[transition-state theory on rev-vdW-DF2//r²SCAN+rVV10] methylated a-SiO2 (SiOCH model) with 2.8 Si-CH3 and 1.4 OH per nm², reaction [C4H12NSi]* + Ru(cymene)(chd) → [C4H12NSi]Ru(cymene)* + chd (Ru(cymene)(chd) = (1,3-cyclohexadiene)(p-cymene)ruthenium) at a full inhibitor layer of bis(dimethylamino)dimethylsilane (bound by SiMe2(NMe2)2 + H* → SiC4H12N* + C2H7N; 0.7 per nm²), 1.45 nm² supercell, gas pressure 10 Pa (remark: not checked against measurements; from a constrained structure, not a true saddle; one patch of a glass that a learned potential made; the products lie above the transition state; the slab may have a lower form; the top may be a constrained point on the way into the layer; with estimated vibrations): log10 of the site-normalized net reaction rate in s⁻¹ at 150 °C, with competing channels neglected = -25.6, log10 of the site-normalized net reaction rate in s⁻¹ at 250 °C, with competing channels neglected = -20.7, log10 of the site-normalized net reaction rate in s⁻¹ at 350 °C, with competing channels neglected = -17.5
[harmonic transition-state theory on optB88-vdW//rev-vdW-DF2] reaction Ru(chd)(CO)3* + O* → Ru(chd)(CO)2* + CO2* on Ru(10-11), chd: 1,3-cyclohexadiene (remark: the same calculation in rev-vdW-DF2 missed its lab check on barriers; only an estimate, as no saddle converged): lg(k_f/s⁻¹) at 200 °C, site-normalised, unit coverages = -3.7, lg(k_f/s⁻¹) at 300 °C, site-normalised, unit coverages = -0.7, lg(k_f/s⁻¹) at 400 °C, site-normalised, unit coverages = 1.4, lg(k_rev/s⁻¹) at 300 °C, site-normalised, unit coverages = 6.6
[harmonic transition-state theory on rev-vdW-DF2] conversion of the ring species cyclo[CH2CH2CH2CHCH]* to cyclo[CH2CH2CHCHCH]* with release of H* onto Ni(111) (remark: this method missed its lab check on barriers): log10(k_f/s⁻¹) at 200 °C = 10.4, log10(k_f/s⁻¹) at 300 °C = 10.9, log10(k_f/s⁻¹) at 400 °C = 11.2, lg(k_rev/s⁻¹) at 300 °C, site-normalised, unit coverages = 8.1, base-10 logarithm of the reactive sticking coefficient at 300 °C = 0.0
[harmonic transition-state theory on r²SCAN+rVV10//rev-vdW-DF2] splitting of CHNH2* into NH2* + CH* on the mixed cobalt/silicon-terminated CoSi2(110) surface (remark: the same calculation in rev-vdW-DF2 missed its lab check on barriers): log10(k_f/s⁻¹) at 200 °C = 0.4, log10(k_f/s⁻¹) at 300 °C = 2.7, log10(k_f/s⁻¹) at 400 °C = 4.3, lg(k_rev/s⁻¹) at 300 °C, site-normalised, unit coverages = -6.5
[ωB97M-V/SMD//B3LYP-D4 with 12 explicit outer waters and a learned potential's vibrations] the aqueous conversion of [Y(C2H4NO2)(H2O)6]²⁺ (square antiprismatic, singlet, ligand bound by 1 amine N and 1 carboxyl O) to [Y(C2H5NO2)(OH)(H2O)6]²⁺ (square antiprismatic, singlet, ligand bound by 1 carboxyl O, protonated at amine N), balanced by liquid water; ligand, in any protonation state: glycinate (remark: not checked against measurements; unsure by about 10 kJ/mol): Gibbs energy change under standard-state conditions at 25 °C = 25.0 kJ mol⁻¹
[rev-vdW-DF2] vanadium(IV) chloride in P21/c, no. 14 (remark: open d shells are described poorly without a U; only collinear orders in a small cell were searched): total magnetic moment per formula unit = 1 μ_B, largest local moment = 0.95 μ_B
[r²SCAN+rVV10] cobalt-doped tetragonal ZrO2 (space group P42/nmc) with Co on 9.38% of its cation sites and compensating vacancies on 4.69% of its O sites, zero stress, one Zr29Co3O61 special quasirandom structure (SQS): Born effective charge Z* of Co (average) = 2.28 e, Born effective charge Z* of Zr (average) = 5.36 e, Born effective charge Z* of O (average) = -2.66 e
[r²SCAN+rVV10] fluorinated bixbyite In2O3(111) with 3.4 F/nm², reaction In* + 3 F* + 2 SiBr4(g) → In vacancy + InFBr2(g) + 2 SiFBr3(g) at a top In atom (originally bonded to 3 O and 3 F), 1.78 nm² surface cell (remark: this method missed its lab check on which materials etch): ΔE_overall per atom removed = 3.83 eV
[transition-state theory on ωB97M(2)//PBE0-D3(BJ)] gas-phase reaction Sn(iPr)(NMe2)3 + H2O → Sn(iPr)(NMe2)2(OH) + HNMe2 (remark: not checked against measurements; the reactants first form a complex; the barrier from the reactants' complex may be much higher): lg(k′/s⁻¹) at 200 °C and 100 Pa coreactant partial pressure, pseudo-first-order = 1.5, lg(k′/s⁻¹) at 300 °C and 100 Pa coreactant partial pressure, pseudo-first-order = 1.7, lg(k′/s⁻¹) at 400 °C and 100 Pa coreactant partial pressure, pseudo-first-order = 1.9
[r²SCAN+rVV10] fluorinated hexagonal wurtzite (P6_3mc) ZnO(10-10) with 11.9 F/nm², top Zn atom (originally bonded to 4 F and 1 O) carrying 2 dmae (the surface has 2 F fewer; dmae = 2-dimethylaminoethoxide), 1.34 nm² surface cell (remark: the surface is metastable, as it has a lower form): Bader charge of the Zn atom = 1.37 e, total Bader charge on the ligands = -1.07 e, outward displacement of the Zn atom = 0.09 Å, shortest zinc–surface bond length = 1.88 Å, number of surface bonds retained by the Zn atom = 2
[r²SCAN+rVV10] Ta(110) at a terrace loading of 0.8 Cl/nm², etch step *TaCl4 + *Cl → TaCl5(g) (the Ta is an adatom, and takes Cl from the terrace), 1.23 nm² surface cell (remark: the initial surface has a lower form): zero-point vibrational energy correction to the reaction energy, final state the separated products = -0.01 eV
[ωB97M-V//ωB97X-D3(BJ)] gaseous Ga(NMe2)3, name: tris(dimethylamido)gallium: energy of the relaxed cation relative to the cation at the neutral geometry = -0.38 eV